Crystal	Symmetry	Theory	Remark	Result
ordered ScNbSn$_{0.75}$Ge$_{0.25}$	I4mm, no. 107	PET-OMAD-S (machine-learned potential)	doubtful: the cell and its end members may not have kept one structure	excess enthalpy over a mechanical mixture of P4/nmm ScNbGe and P4/nmm ScNbSn 13.65 meV per atom
Ba2Cd2As2O	I4/mmm	DFT-LDA	-	near-Fermi-level density of states (DOS, window half-width ≈ 0.2 eV) 0.158 states/eV per atom
CuGaW$_2$O$_6$	R3, no. 146	PBEsol+DMFT	-	highest long-lived on-site d-electron moment in the paramagnetic (PM) phase 0.005 Bohr magnetons; instantaneous d-shell moment (maximum over sites) 0.216 Bohr magnetons; quasi-particle mass in units of the bare band mass 1.000
ordered In$_{0.5}$Ga$_{0.5}$BSb$_2$	Amm2, no. 38	DFT-LDA	-	formation enthalpy 0.4 eV per atom